Compound; Symmetry; Theory; Absorption of a small sphere in water (400 to 700 nm) [μm²/μm³]; Absorption of a small sphere in water (700 to 1350 nm) [μm²/μm³]
CaYCu2; No. 225; DFT (r2SCAN); 34; 8.1
Pt2CuZn8; No. 71; DFT (r2SCAN); 18; 3.2